First-principles data

InTi3S6 (space group #148)
functional: r²SCAN
states at the Fermi level: 0.38 per eV per atom

V4SiC2 (space group #63)
functional: r²SCAN
states at the Fermi level: 0.53 per eV per atom

La3Al2Ge4 (space group C2/m)
functional: r²SCAN
states at the Fermi level: 0.45 per eV per atom

Ti4NiAl11 (space group P4mm)
functional: r²SCAN
states at the Fermi level: 0.32 per eV per atom

V2WSi6 (space group #21)
functional: r²SCAN
states at the Fermi level: 0.37 per eV per atom

V6O13 (space group #8)
functional: r2SCAN+U
states at the Fermi level: 0.062 per eV per atom

Ba2Au2SnAs (space group #187)
functional: r²SCAN
states at the Fermi level: 0.39 per eV per atom

CaYRhPt (space group F-43m)
functional: r²SCAN
states at the Fermi level: 0.38 per eV per atom

CeAu2Cd (space group Fm-3m)
functional: r²SCAN
states at the Fermi level: 0.86 per eV per atom

Sr2Au6AlSi (space group #166)
functional: r²SCAN
states at the Fermi level: 0.32 per eV per atom

TaIr3In2 (space group P4/mmm)
functional: r²SCAN
states at the Fermi level: 0.54 per eV per atom

NpTe (space group Fm-3m)
functional: r2SCAN+rVV10
states at the Fermi level: 0.80 per eV per atom

Hf3Ni5 (space group #63)
functional: r²SCAN
states at the Fermi level: 0.63 per eV per atom

Ag3Pt3Te8 (space group #166)
functional: r2SCAN+rVV10
states at the Fermi level: 0.57 per eV per atom

Mg4Pt2AlGe (space group P-6m2)
functional: r²SCAN
states at the Fermi level: 0.15 per eV per atom

Ti13Te24 (space group P-1)
functional: r2SCAN+rVV10
states at the Fermi level: 0.51 per eV per atom

Er2FeSi2 (space group #12)
functional: r²SCAN
states at the Fermi level: 0.36 per eV per atom

LiScMgPt (space group #216)
functional: r²SCAN
states at the Fermi level: 0.95 per eV per atom

Mg2MoPd9 (space group #123)
functional: r²SCAN
states at the Fermi level: 0.64 per eV per atom

Ba5InAl5 (space group P-6m2)
functional: r²SCAN
states at the Fermi level: 0.53 per eV per atom

CaFeRuSi2 (space group #119)
functional: r²SCAN
states at the Fermi level: 0.39 per eV per atom

PdCuGa4 (space group I4/mcm)
functional: r²SCAN
states at the Fermi level: 0.36 per eV per atom

Sc3Ag2In3 (space group #189)
functional: r²SCAN
states at the Fermi level: 0.56 per eV per atom

Ca2MnAlO6 (space group #14)
functional: r2SCAN+U
states at the Fermi level: 0.30 per eV per atom

Sc3FeAl3Ge2 (space group #189)
functional: r²SCAN
states at the Fermi level: 0.16 per eV per atom

CaLa2Sb2 (space group #127)
functional: r2SCAN+rVV10
states at the Fermi level: 0.30 per eV per atom

Mg4Ag3Au2 (space group #12)
functional: r²SCAN
states at the Fermi level: 0.27 per eV per atom

MgCoRh2N (space group P4/mmm)
functional: r²SCAN
states at the Fermi level: 0.55 per eV per atom

Sc4W2Al3C3 (space group C2/c)
functional: r²SCAN
states at the Fermi level: 0.40 per eV per atom

MgCoRu2C (space group #123)
functional: r²SCAN
states at the Fermi level: 0.70 per eV per atom

Mg4AlB10 (space group #191)
functional: r²SCAN
states at the Fermi level: 0.18 per eV per atom

AgZn (space group Cmcm)
functional: r²SCAN
states at the Fermi level: 0.24 per eV per atom